Simulation summary

Crystal; Symmetry; Case; Method; Formation energy of a pair of neighbouring anti-site defects [eV]
Al3FeSi2; Pbcn; (Al_Si + Si_Al) defect complex, charge: 0; r2SCAN meta-GGA; 0.30
2H-Te2W; -; (Te_W + W_Te) defect complex, charge: 0; r2SCAN+rVV10; 6.13